Simulation summary

| Formula | Space group | Theory | Bulk modulus K [GPa] |
|---|---|---|---|
| CaBaAs₂O₇ | P-1 | r2SCAN | 60 |
| C₈H₁₆N₂O₃ | P-1 | r2SCAN+rVV10 | 16 |
| BiRh₂La₂ | P4/mbm | r2SCAN | 88 |
| Cd₂Mg₂TeSe₃ | C2 | r2SCAN+rVV10 | 49 |
| Ta₂MnMg₂O₈ | C2/c | r2SCAN+U | 146 |
| AgSr₂Sb | Fm-3m | r2SCAN+rVV10 | 38 |
| C6H12Cl6N8O2P6 | P-1 | r2SCAN+rVV10 | 13 |
| Sn₃Pt₂Sr₂ | C2/m | r2SCAN | 64 |